First-principles data

Formula, Theory, Remark, Result
single Al adatom on Rh(111) with both in-plane lattice constants reduced by 1.5%, transition-state theory on RPBE with PBEsol's prefactor, "not checked against measurements; only a scale, as the barrier is under 3 kT", rate per path of hopping in the easiest direction (400 °C) 2.1e+11 s⁻¹
a single Mo adatom on Pt(111) under 1.5% of biaxial tension, transition-state theory on r2SCAN+rVV10 with PBEsol's prefactor, not checked against measurements; the slab's magnetism may be an artefact, rate per path of hopping in the easiest direction (25 °C) 1700 s⁻¹; rate per path of hopping in the easiest direction (100 °C) 140000 s⁻¹; rate per path of hopping in the easiest direction (250 °C) 2.1e+07 s⁻¹; rate per path of hopping in the easiest direction (400 °C) 3.3e+08 s⁻¹